PET-OMat-S (machine-learned potential) predicts that Cd3MgS2Se2 (#156) has a wavenumber of the lowest-lying optical phonon at the Brillouin zone centre (negative if imaginary) of 32.52 cm^-1, an average κL at 300 K of 6.956 W m-1 K-1, a basal-plane (⊥ c) lattice thermal conductivity at T = 300 K of 7.538 W m-1 K-1, a κL,c(300 K) of 5.792 W m-1 K-1 and an orientation-averaged phonon thermal conductivity at 300 K for isotopically pure material of 7.167 W m-1 K-1. r2SCAN predicts that MnNi7 (#225) (-2.25% biaxial strain in the (001) plane) has a total magnetic moment per atom of 1.05 μ_B/atom. HSEsol predicts that GePb (#44) has an average volume per atom of 30.5 Å3/atom. MACE-MPA-0 (machine-learned potential) predicts that BaLa2O2 (#139) has an elastic constant C44 of 8.58 GPa and a Poisson's ratio (Voigt–Reuss–Hill average) of 0.286. HSE06 predicts that TiAg2 (P6/mmm) has a density of states within about 0.2 eV of the Fermi energy of 0.539 states/eV per atom and a Fermi velocity averaged over the Fermi surface of 6.095 10⁵ m/s. MACE-MPA-0 (machine-learned potential) predicts that LuNb2O8Sc (#8) has a formation energy of -3.22 eV/atom. PBEsol gives AgF2 (P21/c) (+1% biaxial strain in the (001) plane) a wavenumber of the lowest-lying optical phonon at the Brillouin zone centre (negative if imaginary) of 54.64 cm^-1. PBEsol gives MgNa2SnS4 (I-4) (remark: doubtful: it relaxed to a cell whose proportions differ from the given one's by over 8%) an average high-frequency dielectric constant of 4.330, a n∞ (orientational average) of 2.081 and a refractive index difference ne − no of 0.008.